First-principles data

Compound  Symmetry  Case  Theory  O–Si–O valence angle [degrees]
cubic Y2O3  Ia-3  complex formed by F replacing O and Si replacing Y, charge -1, C1 symmetry, atom: the defect's Si, with 2 O as neighbours  r²SCAN  108